First-principles data

Measurements on Na2S (cubic, Fm-3m) find a formation enthalpy of -372 kJ/mol (298 K). Within PBE, hexagonal Na2S (sodium sulfide) in P63/mmc, hexagonal is found to have a formation energy per atom of -0.98 eV per atom.
monoclinic Ni5Au2 in C2/m, monoclinic (-2% (001) biaxial strain) was studied in EAM (force field), where its atomic volume equals 12.5 A^3/atom.
Within PBE, tetragonal ordered Sc0.5Ga0.5N in P4/mmm, tetragonal is found to have an atomic volume of 10.9 A^3/atom.
Within PW91, a sheet of HfS2 is found to have a calculated bandgap energy of 1.28 eV.
Within PET-OMat-S (machine-learned potential), trigonal ordered Cd0.5Zn0.5S in P3m1, trigonal (-1.2% uniaxial strain parallel to [1-100]) is found to have an atomic volume of 23.0 A^3/atom.
Ge5Si in P-3m1 was studied in PBEsol, where its modulus of rigidity (Hill average) equals 52.43 GPa, its Young's modulus E in the Hill approximation equals 126.9 GPa, its c11 equals 150.4 GPa, its c12 equals 39.18 GPa and its c13 equals 29.49 GPa.
Ga3P2N in Cc (+3% uniaxial strain along [100], other dimensions held) was studied in HSE06@PBE, where its calculated minimum direct band gap equals 1.657 eV.
Within PET-OMAD-S (machine-learned potential), monoclinic HfCoNi2Si4 in Pm, monoclinic (pressurized to 20 GPa) (remark: doubtful: it relaxed to a cell whose proportions differ from the given one's by over 8%) is found to have an atomic volume of 11.6 A^3/atom.